Computed values

- bare m-ZrO2(-111) surface, C atom (in CH3Cl2Si; bonded to 3 H and Si) of reacted SiMeCl3 (split into CH3Cl2Si (on O and Zr) and Cl (on Zr)), 0.75 nm⁻² coverage: HSE06 ΔSCF on r²SCAN+rVV10 geometries (remark: not checked against measurements; other products may be lower) core-level C 1s binding-energy shift (relative to C bonded to 3 H and Si in gaseous SiMeCl3) -0.90 eV
- a 3-atom In cluster on monolayer MoTe2, unreacted with the surface: r²SCAN+rVV10 (remark: this method missed its lab check) relative energy of the upright or heaped isomer with respect to the flat-lying isomer 0.40 eV
- dissociation of adsorbed Al(hfac)(CH3)2 into adsorbed Al(CH3)2 and adsorbed hfac on Rh(100), hfac: hexafluoroacetylacetonate: optB88-vdW//rev-vdW-DF2 (remark: this method puts whole depositions too far uphill) ΔrE for separately adsorbed species 0.70 eV
- bare MgO(100) surface, band of the rock of CH3 bonded to N (the 3rd highest in wavenumber of 3 such; 2 modes per cell) at the reacting site after the step SiMe3(NMe2) → SiMe3* + NMe2*, cell area 1.4 nm²: r²SCAN+rVV10 (remark: such values missed their lab check in r2SCAN+rVV10; the product may have lower forms) ω_harm (lowest mode of the band) 1076 cm^-1, max. harmonic freq. in the band 1097 cm^-1
- a-InGaZnO4 model prepared by cooling at 270 K/ps, In atom (neighbours O at 2.10, 2.12, 2.15, 2.17 and 2.25 Å; H at 2.30 Å; nearest metal Zn at 3.07 Å; 2.28 Å from the defect) at an O vacancy holding one H (charge 0; as H on metal; the missing O was bonded to 2 In, 1 Ga and 1 Zn; nearest metals Ga at 1.8 Å, Zn at 2.0 Å, In at 2.3 Å, In at 3.6 Å and In at 3.7 Å): LAK on r²SCAN geometries (remark: not checked against measurements; a learned potential made the glass; the isotropic part lacks core polarization; this form is never the stable one in HSE06) Fermi contact term for ¹¹⁵In 65.9 MHz, principal value of A(¹¹⁵In) with the smallest magnitude 63.7 MHz, principal value of A(¹¹⁵In) with the second-largest magnitude 64.3 MHz, strongest principal hyperfine coupling to the indium-115 nucleus 69.6 MHz
- monoclinic HfO2, N on the O site neighboring Sn on the Hf site (N_O–Sn_Hf), charge +2, spin 1/2, on the O site with 3 Hf at a mean 2.08 Å, about C1 symmetry, nucleus: Hf with 7 O at 2.05 to 2.26 Å, 3.06 Å from the atom with the most spin: r²SCAN on HSE06 geometries spin density integrated over the atom's Voronoi cell 0.006 electrons
- ordered Ga0.875Al0.125As in F-43m, Ir on the Ga site (Ir_Ga), chemically ordered alloy, host site 4a with 4-fold As coordination, d_avg = 2.46 Å, in the growth limit that most favors the defect, μ_Ir = -1.11 eV and μ_Ga = -0.62 eV vs. the elements: r²SCAN with HSE06 band edges (remark: not checked against measurements) defect formation energy ΔHD,q (q = +2, EF = EV) 2.07 eV, defect formation energy ΔHD,q (q = +1, EF = EV) 2.22 eV, defect formation energy ΔHD,q (q = 0, EF = EV) 2.93 eV, defect formation energy ΔHD,q (q = -1, EF = EV) 3.89 eV, defect formation energy ΔHD,q (q = -2, EF = EV) 5.38 eV, midgap formation energy 2.93 eV
- Mo(110), with half a layer of O in threefold hollows (2×1), surface Mo atom (bonded to O and 10 Mo, and to F and Cl of the adsorbate; 1.1 Å below the adsorbate-free surface's top heavy atom; one of 2 alike) beside reacted ClF3 (split into Cl (on Mo) and 3 × F (on Mo)), coverage 0.89 per nm²: PBEsol ΔSCF on r²SCAN+rVV10 geometries (remark: its lab check passed, but had no case like this; other products may be lower) Mo 3d5/2 core-level binding energy relative to EF (calibrated against one experimental peak) 228.30 eV, ΔEB(Mo 3d5/2) relative to the substrate line 0.40 eV
- hydroxylated (1-102) surface of α-Al2O3 at OH coverages of 4.1 nm⁻² (terminal) and 4.1 nm⁻² (bridging), band of the O-H stretch of hydrogen-bonded OH bonded to three Al (the lower in wavenumber of 2 such; one mode per cell) at the reacting site after the step O-H* + HfCl4 → O-HfCl3* + HCl, cell area 1.2 nm²: rev-vdW-DF2 (remark: the product may have lower forms) average length of the stretching bonds 1.040 Å
- HCO adsorbed on a Ru(10-15) slab already carrying 1.2 chd per nm², 1.69 nm² cell, chd: 1,3-cyclohexadiene: rev-vdW-DF2 (remark: this method missed its lab check on clean surfaces; the clean surface's cell may differ in width) shift in adsorption energy vs. the clean surface (positive if weaker) 0.24 eV
- CH2CHCH adsorbed on Si-terminated IrSi(011) (axes b < a < c) with 15.3 Si per nm² adsorbed beforehand, surface cell area 1.57 nm²: r²SCAN+rVV10//rev-vdW-DF2 (remark: the same calculation in rev-vdW-DF2 missed its lab check on clean surfaces; the surface itself rearranges; an adsorbed state may be short-lived; the layer is metastable) formation energy relative to CH4(g) and H2(g) 2.60 eV, shift in adsorption energy vs. the clean surface (positive if weaker) 0.11 eV
- ordered In0.5Ga0.5As, In PKA, single 13.1 eV PKA trajectory in CuAu-ordered zinc blende, 144-atom cell, T = 0 K, struck atom bonded to 4 As, kick [0.59 -0.24 1] at 47° from the nearest bond, line passing 1.1 Å from the As atom 4.7 Å ahead: r2SCAN meta-GGA (remark: not checked against measurements) stored energy of the relaxed damage 3.86 eV
- an intermediate of the gas-phase ligand exchange Hf(N(CH3)2)4 + AlI3 → Hf(N(CH3)2)3I + Al(N(CH3)2)I2, singlet, with both the old and the new bonds, off the path: r²SCAN-D4//ωB97X-D3(BJ) (remark: not checked against measurements) relative enthalpy at 298 K (vs. separated reactants) -182.9 kJ/mol
- α-cristobalite SiO2(101) with 4.9 NH2 per nm², etch step (*O)3Si(NH2) + HCl(g) → (*O)2SiCl(NH2) + *OH (HCl breaking the Si-O back bond), 1.63 nm² cell: transition-state theory on r²SCAN+rVV10 (remark: this method missed its lab check on barriers; a higher saddle may lie on the way; the surface is metastable, as it has a lower form) common logarithm of the rate in s⁻¹ per empty site for crossing the barrier from the gas at 1 Torr and 250 °C -9.5, common logarithm of the rate in s⁻¹ per empty site for crossing the barrier from the gas at 1 Torr and 600 °C -4.9
- B4 ZnO, C on the Zn site (C_Zn), net charge +2, off-centre C in the optimised geometry: HSE06 (partly with r²SCAN force constants) + T-matrix (remark: not checked against measurements; the defect's scattering is probably a little low; a charged defect's resonance can depend on the cell's size; rough, as an atom is too loosely held to be harmonic) minimum resonant phonon-scattering frequency, sharp or broad, from the phase shifts δ(ω) 1.2 THz
- gaseous MgCl(OEt), name: chloro(ethoxo)magnesium: G0W0@ωB97X-D3(BJ)//ωB97X-D3(BJ) ionisation energy of occupied level 1, counted from the highest, degenerate levels grouped 10.1 eV